Compound, Symmetry, Method, Remark, Enthalpy of formation [eV/atom]
WTiS3Se, P3m1, SevenNet-0 (machine-learned potential), doubtful: it includes the strain energy of another functional's geometry, -1.0
ordered SnZnSe1.5Te0.5, P4/mmm, LDA, -, -0.3
WMoTe4, P21/m, optB88-vdW, -, -0.1
CdZn2O3, P3m1, RPBE, -, -1.1